Computed values

Compound, System, Method, Remark, Result
gaseous MoOCl(OH), name: chloro(hydroxo)oxomolybdenum, r2SCAN-D4//ωB97X-D3(BJ), "the singlet is spin-contaminated, so the true gap may differ much", electronic energy of the singlet relative to the triplet 0.16 eV
gaseous RhCp(thf), name: (cyclopentadienyl)(tetrahydrofuran)rhodium, PBE0-D3(BJ)//ωB97X-D3(BJ), "the singlet is spin-contaminated, so the true gap is probably about twice this", electronic energy of the singlet relative to the triplet 0.26 eV
gaseous Zr(OEt)⁺, "triplet, cation of: ethoxozirconium", r2SCAN-D4//ωB97X-D3(BJ), "the singlet is spin-contaminated, so the true gap is probably about twice this", electronic energy of the singlet relative to the triplet 0.21 eV
gaseous SbBr2⁻, "triplet, anion of: antimony dibromide", B2GP-PLYP-D3(BJ)//ωB97X-D3(BJ), a ground state's spin is unsure, electronic energy of the singlet relative to the triplet 0.03 eV
gaseous NbO(OMe), name: methoxooxoniobium, PBE0-D3(BJ)//ωB97X-D3(BJ), "the singlet is spin-contaminated, so the true gap is probably about twice this", electronic energy of the singlet relative to the triplet 0.21 eV
gaseous Mo(iPrCp)2, name: bis(isopropylcyclopentadienyl)molybdenum, PBE0-D3(BJ)//ωB97X-D3(BJ), "the singlet is spin-contaminated, so the true gap is probably about twice this", electronic energy of the singlet relative to the triplet 0.25 eV
gaseous CrO2F⁻, "triplet, anion of: fluorodioxochromium", PBE0-D3(BJ)//ωB97X-D3(BJ), "the singlet is spin-contaminated, so the true gap may differ much", electronic energy of the singlet relative to the triplet 0.32 eV
gaseous Mo(NtBu)Cl⁻, "triplet, anion of: (tert-butylimido)chloromolybdenum", B2GP-PLYP-D3(BJ)//ωB97X-D3(BJ), "the singlet is spin-contaminated, so the true gap is probably about twice this; spin-contaminated", electronic energy of the singlet relative to the triplet 0.27 eV
gaseous As(OEt), name: ethoxoarsenic, B2GP-PLYP-D3(BJ)//ωB97X-D3(BJ), "the singlet is spin-contaminated, so the true gap is probably about twice this", electronic energy of the singlet relative to the triplet 0.31 eV
gaseous Ga(PH3)⁻, "triplet, anion of: (phosphine)gallium", B2GP-PLYP-D3(BJ)//ωB97X-D3(BJ), "the singlet is spin-contaminated, so the true gap is probably about twice this", electronic energy of the singlet relative to the triplet 0.13 eV
gaseous MoCl2Br⁺, "triplet, cation of: bromodichloromolybdenum", r2SCAN-D4//ωB97X-D3(BJ), "the singlet is spin-contaminated, so the true gap is probably about twice this", electronic energy of the singlet relative to the triplet 0.21 eV
gaseous RhCl(CO), name: carbonylchlororhodium, ωB97M-V//ωB97X-D3(BJ), "the singlet is spin-contaminated, so the true gap may differ much; a ground state's spin is unsure", electronic energy of the singlet relative to the triplet 0.13 eV
gaseous MoF5⁻, "triplet, anion of: molybdenum pentafluoride", B2GP-PLYP-D3(BJ)//ωB97X-D3(BJ), "the singlet is spin-contaminated, so the true gap is probably about twice this", electronic energy of the singlet relative to the triplet 0.43 eV
gaseous WBr5⁻, "triplet, anion of: tungsten pentabromide", r2SCAN-D4//ωB97X-D3(BJ), "the singlet is spin-contaminated, so the true gap is probably about twice this", electronic energy of the singlet relative to the triplet 0.33 eV
gaseous Rh(C2H4)⁺, "triplet, cation of: (ethylene)rhodium", PBE0-D3(BJ)//ωB97X-D3(BJ), "the singlet is spin-contaminated, so the true gap is probably about twice this", electronic energy of the singlet relative to the triplet 0.32 eV
gaseous MoCl3(NCMe)⁺, "triplet, cation of: (acetonitrile)trichloromolybdenum", ωB97M-V//ωB97X-D3(BJ), "the singlet is spin-contaminated, so the true gap is probably about twice this", electronic energy of the singlet relative to the triplet 0.33 eV
gaseous ZrBr⁺, "triplet, cation of: zirconium monobromide", r2SCAN-D4//ωB97X-D3(BJ), "the singlet is spin-contaminated, so the true gap is probably about twice this", electronic energy of the singlet relative to the triplet 0.21 eV
gaseous MoCpBr2⁻, "triplet, anion of: dibromo(cyclopentadienyl)molybdenum", r2SCAN-D4//ωB97X-D3(BJ), "the singlet is spin-contaminated, so the true gap may differ much", electronic energy of the singlet relative to the triplet 0.36 eV
gaseous ZrF(OH), name: fluoro(hydroxo)zirconium, ωB97M-V//ωB97X-D3(BJ), "the singlet is spin-contaminated, so the true gap may differ much; a ground state's spin is unsure", electronic energy of the singlet relative to the triplet 0.02 eV
gaseous AsO⁻, "triplet, anion of: arsenic monoxide", r2SCAN-D4//ωB97X-D3(BJ), "the singlet is spin-contaminated, so the true gap is probably about twice this", electronic energy of the singlet relative to the triplet 0.24 eV
gaseous TaOBr, name: bromooxotantalum, PBE0-D3(BJ)//ωB97X-D3(BJ), "the singlet is spin-contaminated, so the true gap may differ much; a ground state's spin is unsure", electronic energy of the singlet relative to the triplet 0.06 eV
gaseous Ir(EtCp)(CO), name: carbonyl(ethylcyclopentadienyl)iridium, PBE0-D3(BJ)//ωB97X-D3(BJ), "the singlet is spin-contaminated, so the true gap may differ much; a ground state's spin is unsure", electronic energy of the singlet relative to the triplet 0.06 eV
gaseous IrClBr2, name: dibromochloroiridium, ωB97M-V//ωB97X-D3(BJ), -, electronic energy of the singlet relative to the triplet 0.21 eV; electronic energy of the quintet relative to the triplet 0.35 eV
gaseous Zr(NH2)⁺, "triplet, cation of: amidozirconium", PBE0-D3(BJ)//ωB97X-D3(BJ), "the singlet is spin-contaminated, so the true gap is probably about twice this", electronic energy of the singlet relative to the triplet 0.25 eV
gaseous PdO(OH)⁻, "triplet, anion of: hydroxooxopalladium", B2GP-PLYP-D3(BJ)//ωB97X-D3(BJ), "the singlet is spin-contaminated, so the true gap is probably about twice this", electronic energy of the singlet relative to the triplet 0.83 eV
gaseous NbF3, name: niobium trifluoride, r2SCAN-D4//ωB97X-D3(BJ), "the singlet is spin-contaminated, so the true gap may differ much; a ground state's spin is unsure", electronic energy of the singlet relative to the triplet 0.11 eV
gaseous ReS2⁺, "triplet, cation of: rhenium disulfide", ωB97M-V//ωB97X-D3(BJ), "the singlet is spin-contaminated, so the true gap may differ much; a ground state's spin is unsure", electronic energy of the singlet relative to the triplet 0.09 eV
gaseous GeN⁺, "triplet, cation of: germanium mononitride", ωB97M-V//ωB97X-D3(BJ), "the singlet is spin-contaminated, so the true gap is probably about twice this", electronic energy of the singlet relative to the triplet 0.63 eV
gaseous VOCl2⁻, "triplet, anion of: dichlorooxovanadium", PBE0-D3(BJ)//ωB97X-D3(BJ), "the singlet is spin-contaminated, so the true gap is probably about twice this", electronic energy of the singlet relative to the triplet 0.33 eV
gaseous Mo(NtBu)H⁻, "triplet, anion of: (tert-butylimido)hydridomolybdenum", B2GP-PLYP-D3(BJ)//ωB97X-D3(BJ), "the singlet is spin-contaminated, so the true gap is probably about twice this; a ground state's spin is unsure; spin-contaminated", electronic energy of the singlet relative to the triplet 0.20 eV
gaseous Si(OEt)⁻, "triplet, anion of: ethoxosilicon", r2SCAN-D4//ωB97X-D3(BJ), "the singlet is spin-contaminated, so the true gap is probably about twice this", electronic energy of the singlet relative to the triplet 0.14 eV
gaseous Ru(OAc)⁺, "triplet, cation of: (acetato)ruthenium", r2SCAN-D4//ωB97X-D3(BJ), "the singlet is spin-contaminated, so the true gap is probably about twice this", electronic energy of the singlet relative to the triplet 0.32 eV